r2SCAN run on PbAgMg (space group F-43m) finished: formation energy = -0.07 eV/atom
r2SCAN run on MnMg4O5 (space group I4/m) finished: formation energy = -2.73 eV/atom
r2SCAN run on PtCs4CN2 (space group C2/m) finished: formation energy = -0.38 eV/atom
r2SCAN+U run on MoOF2 (space group Imma) finished: formation energy = -2.33 eV/atom
rev-vdW-DF2 run on Sc2TlAsS2 (space group P-3m1) finished: formation energy = -1.46 eV/atom
PBE run on ZnNi2TiSb2 (space group P-4m2) finished: formation energy = -0.42 eV/atom
r2SCAN run on Ti2CN (space group P4/mmm) finished: formation energy = -1.50 eV/atom
r2SCAN+rVV10 run on NaOH·4H2O (space group Amm2) finished: formation energy = -1.14 eV/atom
r2SCAN run on FeRbS2 (space group C2/c) finished: formation energy = -1.06 eV/atom
PBE run on CsPF6 (cesium hexafluorophosphate) (space group R-3m) finished: formation energy = -2.80 eV/atom; vs experiment: CsPF6 (Fm-3m): formation enthalpy -2379 kJ/mol, or -3.082 eV/atom (298 K)
r2SCAN run on HfNF (space group I4/mmm) finished: formation energy = -2.76 eV/atom
r2SCAN+rVV10 run on Cs2TlSrBr5 (space group P21/m) finished: formation energy = -1.89 eV/atom
r2SCAN run on U4C3As2 (space group C2/m) finished: formation energy = -0.63 eV/atom
r2SCAN run on GaPtRhFe (space group I-4m2) finished: formation energy = -0.53 eV/atom
r2SCANh run on NbTaRb2O6 (space group R3m) finished: formation energy = -2.77 eV/atom
r2SCAN run on Ir3CrK2As4 (space group C222) finished: formation energy = -0.48 eV/atom
r2SCAN run on Rh2BaP4 (space group I4/mmm) finished: formation energy = -0.88 eV/atom
r2SCAN run on Ta5Si4 (space group P6/mmm) finished: formation energy = -0.40 eV/atom
r2SCAN+U run on VAl3O6 (space group P-1) finished: formation energy = -3.15 eV/atom
r2SCAN run on OsMnZr2 (space group Fm-3m) finished: formation energy = -0.30 eV/atom
r2SCAN+rVV10 run on LaSiTe3 (space group R-3) finished: formation energy = -0.92 eV/atom
r2SCAN+rVV10 run on HgPtC2N2 (space group Fddd) finished: formation energy = 0.56 eV/atom
r2SCAN run on Cs5AuSn4 (space group P21) finished: formation energy = -0.37 eV/atom
r2SCAN run on AgAuC2N2 (space group Immm) finished: formation energy = 0.37 eV/atom
r2SCAN run on Mn2Th2Ge2C (space group P4_2/nmc) finished: formation energy = -0.40 eV/atom
r2SCAN+U run on PdMnF4 (space group P2_1/c) finished: formation energy = -2.19 eV/atom
r2SCAN+rVV10 run on ordered RbI0.75Br0.25 (space group R-3m) finished: formation energy = -1.77 eV/atom
r2SCAN+rVV10 run on HgSi2O4Cl2 (space group P2_1/m) finished: formation energy = -2.26 eV/atom
r2SCAN run on ErSbO4 (space group P2_1/c) finished: formation energy = -2.67 eV/atom
r2SCAN run on LiTi2Si2 (space group P4/mbm) finished: formation energy = -0.50 eV/atom
r2SCAN+rVV10 run on K4HfS4 (space group P-421c) finished: formation energy = -1.60 eV/atom
r2SCAN run on IrSiS (space group P21/c) finished: formation energy = -0.72 eV/atom